BeAl₄B₂O₁₀ (P2₁/c) | DFT-HSE06 | theoretical smallest direct band-gap energy E_g,dir 8.50 eV
Zn₂Zr₇N₁₀ (C2/m), helium in an interstitial position | DFT-r2SCAN | E_bind (single He interstitial) -0.43 eV | effective volume of one added helium atom 0.0 Å³ | total magnetic moment of the cell with one extra He atom relative to the pristine cell 0.00 μB
IrSn3 (Cmce) | DFT-r2SCAN | compression modulus 99 GPa
LiZrNiIn (F-43m) | DFT-r2SCAN | formation energy per atom -0.46 eV per atom
La₃CuSiSe₇ (P6₃) | r2SCAN+rVV10 | compression modulus 59 GPa
ordered Ac₂Te₀.₅Se₀.₅S₂ (Pmma) | r2SCAN+rVV10 | compression modulus 55 GPa
TlBaMg₂VO₄(PO₄)₂ (P3̄) | r2SCAN+rVV10 | formation energy per atom -2.55 eV per atom
InZr₃Te₆ (P3̄1m) | r2SCAN+rVV10 | magnetic moment per atom 0.00 μ_B/atom